First-principles data

extra Sr atom in porous organosilicate glass (SiCOH) with two methyl groups to three Si, charge state +2, averaged over cells / DFT-r2SCAN (remark: the glass is a bond-switching model) / Bader charge of Sr at the start of migration: 1.70 e / initial-state total magnetic moment for migration: 0.0 μ_B / d_min(Sr–X), X = any atom, migration initial state: 2.55 Å / distortion energy of the amorphous matrix in the initial state of migration: 1.63 eV